Simulation summary

- antipolar Pbca ZrO2 (010) slab in vacuum (6 cation layers), reference cell for hkl: 10.1 × 5.3 × 5.1 Å, adsorbate loading per face: 5 H2O per 51 Å²: r²SCAN on r²SCAN+rVV10 geometries (remark: not checked against measurements; some molecules are loosely bound and turn easily; sensitive to the arrangement of H) magnitude of the difference between its faces' vacuum levels 0.01 eV